{"compound": "monoclinic VSn2Se6", "space_group": "C2/m, monoclinic", "method": "rev-vdW-DF2", "magnetic moment [Bohr magnetons per atom]": 0.1}
{"compound": "monoclinic Pd5Ni", "space_group": "C2/m, monoclinic", "method": "DFT-LDA", "magnetic moment [Bohr magnetons per atom]": 0.4}
{"compound": "cubic MnRhCoZn", "space_group": "F-43m, cubic", "system": "(110) slab, 8.2 Å thick film", "method": "GAM", "magnetic moment [Bohr magnetons per atom]": 1.4}
{"compound": "monoclinic CoCu2", "space_group": "P2/m, monoclinic", "system": "(001) slab, 12.3 Å thick film", "method": "HSEsol", "magnetic moment [Bohr magnetons per atom]": 0.7}
{"compound": "tetragonal MnPt2Al", "space_group": "P4/mmm, tetragonal", "system": "(110) slab, 8.0 Å thick film", "method": "r2SCAN meta-GGA", "remark": "not the ground state", "magnetic moment [Bohr magnetons per atom]": 1.1}
{"compound": "tetragonal Rh3CoGa4", "space_group": "P4/mmm, tetragonal", "system": "(110) slab, 10.5 Å thick film", "method": "DFT (PBEsol)", "magnetic moment [Bohr magnetons per atom]": 0.0}
{"compound": "Ti3In2", "system": "(10-11) film, about 8 Å thick ({411} on the underlying cubic axes)", "method": "HSE06 hybrid DFT", "magnetic moment [Bohr magnetons per atom]": 0.7}
{"compound": "tetragonal Ti2Co", "space_group": "I4/mmm, tetragonal", "system": "(001) slab, 9.5 Å thick film", "method": "BLYP", "magnetic moment [Bohr magnetons per atom]": 0.0}